Simulation summary

Compound; Symmetry; Theory; Formation energy [eV per atom]
Hf2GeTiO8; P-4m2; PBE; -2.76
In₄GaBAs₆; Cm, #8; PBEsol; -0.05